Calculated properties

crystal & space group & system & theory & result & experiment \\
\hline
trigonal AgPt2Ru & #156 & - & SevenNet-0 (machine-learned potential) & volume 16 Å³/atom & - \\
zinc-blende beryllium selenide & #216 & ε_[111] = -1.5%, uniaxial & HSE06@PBE & calculated band gap 3.3 eV & unstrained BeSe (adamantine, F-43m): band gap 4.3 eV (300 K) \\